Simulation summary

At the DFT (r2SCAN) level, ScZrFeRu (F-43m) shows a Drude plasma frequency of 5.29 eV, a v_F,rms of 6.19 ×10⁵ m/s, a ρ_0 × λ of 11.0 ×10⁻¹⁶ Ω m² and a degree of spin polarization of the current of 1 %. At the DFT (r2SCAN) level, WRh₃Zn₂ (P4/mmm, tetragonal) shows a Fermi-level density of states g(E_F) in the presence of SOC of 0.55 per eV per atom and a cohesive energy including spin-orbit coupling of 4.74 eV/atom. According to DFT (r2SCAN), Ag₅MnSe₅ (C2/m, monoclinic) has a density of states at the Fermi level of 0.37 per eV per atom. At the r²SCAN+U shifted to the HSE06 gap level, rhombohedral BFO (R3c, rhombohedral) shows a direct absorption edge (α = 1 μm⁻¹) of 3.48 eV, a theoretical onset energy in excess of the band gap E_g of 0.05 eV, a direct absorption edge (α = 10 μm⁻¹) of 3.63 eV, a coefficient of direct absorption for 589 nm light of 0.00 per μm and an ideal solar cell efficiency for a 0.5 μm thick absorber with direct absorption only of 1.3 %. At the DFT (r2SCAN) level, Ag₅Zn₄Ga₂ (C2/m, monoclinic) shows a 450 nm reflectance of 73 %, a 550 nm reflectance of 77 %, a 633 nm reflectance of 79 % and a 650 nm reflectance of 79 %. At the r²SCAN+rVV10 level, C₂₆H₃₆N₄O₈Zn (P-1, triclinic) shows a nitrogen 2p occupation number per atom of 3.7, a barycentre of the filled part of the N 2p band referenced to the valence band edge E_v of -4.11 eV, a hydrogen 1s occupation number per atom of 0.6, a barycentre of the filled part of the H 1s band referenced to the valence band edge E_v of -5.56 eV, a zinc 3d occupation number per atom of 10 and a barycentre of the filled part of the Zn 3d band referenced to the valence band edge E_v of -4.02 eV. According to r²SCAN+rVV10, AgAuBi₆ (R-3, rhombohedral) has a σ_abs/V for a small spherical nanoparticle in water at λ = 400–700 nm of 9.6 μm²/μm³ and a σ_abs/V for a small spherical nanoparticle in water at λ = 700–1350 nm of 2.4 μm²/μm³. At the r²SCAN+rVV10 level, C₁₅H₁₀ClFO (P-1, triclinic) shows a DOS effective mass m_d* of the conduction band of 6.2 m_e, a conduction band effective density of states N_c at 300 K of 3.9e+20 cm⁻³, a gap to the next-higher conduction band of 0.38 eV, a hole mass of 5.3 m_e, a density-of-states mass m_d* for holes of 4.6 m_e and a VB effective density of states at 300 K of 2.5e+20 cm⁻³. At the DFT (r2SCAN) level, 155Gd Mössbauer spectroscopy of GdRhSi (Pnma, orthorhombic) shows a Gd isomer shift relative to the SmPd₃ source of 0.34 mm/s. According to r²SCAN+rVV10, Rb2Li2PaS4 (C2/m) has a Pa-projected spin moment magnitude from a calculation with spin-orbit coupling of 0.85 Bohr magnetons. According to DFT (r2SCAN), MgNiAs (Pnma, orthorhombic) has a density of states at the Fermi level of 0.46 per eV per atom. At the DFT (r2SCAN) level, Ti₆Ge₂Si (P-62m, hexagonal) shows a bulk elastic modulus of 142 GPa. At the DFT (r2SCAN) level, IrIn₃Sn (C2/m, monoclinic) shows a bare conduction-electron plasma energy E_p of 4.60 eV, a smallest principal value of unscreened ħω_p of 3.72 eV, an energy of the lowest plasmon mode of 12.29 eV, a plasmonic figure of merit −ε′/ε″ at 633 nm of 0.33, an opaque-surface solar absorptance α_sol of 35 % and a visible transmittance T_vis at a film thickness of 10 nm of 24 %. According to DFT (r2SCAN), La₂ScZrP₄ (P2/m, monoclinic) has a main component V_zz of the EFG tensor at Sc of 0.41 ×10²¹ V/m², an electric field gradient asymmetry η at the scandium nucleus of 0.67, an absolute value of the nuclear quadrupole coupling constant of scandium of 2.19 MHz, a highest nuclear quadrupole resonance frequency of scandium of 0.446 MHz, a main component V_zz of the EFG tensor at Zr of 1.26 ×10²¹ V/m² and an electric field gradient asymmetry η at the zirconium nucleus of 0.54. According to r²SCAN+rVV10, Nb₂NiSe₄S₂ (C2/m, monoclinic) has an Im ε_inter at ħω = 3 eV of 8.8 and an Im ε_inter at ħω = 5 eV of 10. At the DFT (r2SCAN) level, K₃Sc₂NpS₆ (C2/m, monoclinic) shows an energy above the convex hull of 15 meV atom⁻¹, a cohesion energy of 4.73 eV/atom, a mass density of 3.59 g/cm^3 and a formation enthalpy with spin-orbit coupling of -1.988 eV/atom. According to r²SCAN+rVV10, In₇Bi₃ (Cmmm, orthorhombic) has an In 5s contribution to N(E_F) in states per eV per In atom of 0.14, an In 5p contribution to N(E_F) in states per eV per In atom of 0.26, a Bi 6s contribution to N(E_F) in states per eV per Bi atom of 0.048 and a Bi 6p contribution to N(E_F) in states per eV per Bi atom of 0.51. At the DFT (r2SCAN) level, Zr15N16 (P-1) shows a first-neighbor distance r(Zr–N) of 2.22 Å. According to r²SCAN+rVV10, Rb₄AgU₃S₈ (R-3m, rhombohedral) has a total magnetic moment per atom of 0.44 μB per atom. At the DFT (r2SCAN) level, Zr₂Fe₃Co (P6₃/mmc, hexagonal) shows an Im ε_inter at ħω = 3 eV of 17 and an Im ε_inter at ħω = 5 eV of 9.5. At the DFT (r2SCAN) level, IrPtGe2 (P21/m) shows a Fermi-level density of states g(E_F) in the presence of SOC of 0.15 per eV per atom. According to DFT (r2SCAN), Cu3Sn (Cmcm) has a Fermi-level density of states g(E_F) in the presence of SOC of 0.23 per eV per atom. At the hybrid DFT (HSE06) level, CuPtAsSe2 (Cmc21) shows a theoretical fundamental gap including spin–orbit effects of 0.00 eV. At the DFT (r2SCAN) level, La₄Ni₃Ru (Pmm2, orthorhombic) shows an average volume per atom of 22.8 Å3/atom. At the DFT (r2SCAN) level, Nb₂Co₅GaB₂ (P4/mbm, tetragonal) shows an absolute value of the nuclear quadrupole coupling constant of gallium of 13.3 MHz, a highest nuclear quadrupole resonance frequency of gallium of 6.63 MHz, a main component V_zz of the EFG tensor at B of 0.04 ×10²¹ V/m², an electric field gradient asymmetry η at the boron nucleus of 0.77, an absolute value of the nuclear quadrupole coupling constant of boron of 0.040 MHz and a highest nuclear quadrupole resonance frequency of boron of 0.022 MHz. At the DFT (r2SCAN) level, NiPd₂Sb₆ (P-31m, trigonal) shows an antimony 5p occupation number per atom of 3.3 and a band center ε_5p − E_F of occupied Sb states of -3.22 eV. At the DFT (r2SCAN) level, ZrAl2Si (Cmcm) shows a ⟨q_Bader⟩(Zr) of 1.20 e, a ⟨q_Bader⟩(Al) of 0.82 e and a ⟨q_Bader⟩(Si) of -2.84 e. According to DFT (r2SCAN), Sc₂GaGe (Amm2, orthorhombic) has an absolute value of the nuclear quadrupole coupling constant of germanium of 23.7 MHz and a highest nuclear quadrupole resonance frequency of germanium of 3.96 MHz. According to DFT (r2SCAN), Li₂MgHg₄Cd (R-3m, rhombohedral) has a mercury 5d occupation number per atom of 10, a band center ε_5d − E_F of occupied Hg states of -7.76 eV, a cadmium 4d occupation number per atom of 10 and a band center ε_4d − E_F of occupied Cd states of -9.50 eV. At the DFT (r2SCAN) level, Ba2BiRuO6 (Fm-3m) shows a ⟨q_Bader⟩(Ba) of 1.60 e, a ⟨q_Bader⟩(Bi) of 2.00 e, a ⟨q_Bader⟩(Ru) of 2.11 e and a ⟨q_Bader⟩(O) of -1.22 e. At the DFT (r2SCAN) level, TaMnIrZn (I-4m2) shows a C11 of 339 GPa, a C12 of 69.6 GPa, a C13 of 173 GPa, a C33 of 241 GPa, a C44 of 121 GPa and a C66 of 6.3 GPa. At the DFT (r2SCAN) level, 121Sb Mössbauer spectroscopy of LiAcSbH (P3m1, trigonal) shows a Sb Mössbauer isomer shift with respect to InSb of 1.77 mm/s, an electric quadrupole interaction parameter eQV_zz for antimony of -0.49 mm/s, a main component V_zz of the EFG tensor at Sb of 1.12 ×10²¹ V/m² and an electric field gradient asymmetry η at the antimony nucleus of 0.00.